Simulation summary

rev-vdW-DF2 predicts that CH₂CCH(ads) → CHCCH(ads) + H(ads) on the Ir(100) surface has a breaking C-H bond distance at the TS of 1.34 Å, an absolute value of the transition-state imaginary frequency, frozen slab of 586 cm^-1, a transition-state net Bader charge of the adsorbate of -0.37 e and a zero-point energy correction to the forward activation energy of -0.19 eV.
rev-vdW-DF2 predicts that CH₃CH₂I(a) → CH₃CHI(a) + H(a) on the Rh(111) surface with a preadsorbed iodine density of 5.0 atoms/nm² (1.01 nm² cell) has a breaking C-H bond distance at the TS of 1.44 Å, an absolute value of the transition-state imaginary frequency, frozen slab of 703 cm^-1, a transition-state net Bader charge of the adsorbate of 0.08 e and a zero-point energy correction to the forward activation energy of -0.16 eV.
rev-vdW-DF2 predicts that CH₃N(CH₂)NH(ads) → CH₃N(CH)NH(ads) + H(ads) on the Pt(111) surface has a breaking C-H bond distance at the TS of 1.52 Å, an absolute value of the transition-state imaginary frequency, frozen slab of 719 cm^-1, a transition-state net Bader charge of the adsorbate of 0.13 e and a zero-point energy correction to the forward activation energy of -0.17 eV.
rev-vdW-DF2 predicts that CH₃CH₂OH(ads) → CH₃CHOH(ads) + H(ads) on Ru(0001) with 1.3 nm⁻² of preadsorbed 2,4-dimethylpentadienyl (1.59 nm² cell, dmpd: 2,4-dimethylpentadienyl) has a breaking C-H bond distance at the TS of 1.50 Å, an absolute value of the transition-state imaginary frequency, frozen slab of 916 cm^-1, a transition-state net Bader charge of the adsorbate of -0.18 e and a zero-point energy correction to the forward activation energy of -0.16 eV.